When one Ru atom adsorbed on the Cu(111) slab with an applied equibiaxial tensile strain of 1.5% is calculated with DFT (PBEsol) (remark: the same calculation in r2SCAN+rVV10 missed its lab check on metal adatoms), the energy of adsorption from the free atom (negative for stable adsorption) is -3.889 eV.